Cd$_{3}$HgS$_{3}$Te [R3m, No. 160] was studied in PBEsol, where its bulk elastic modulus equals 54 GPa.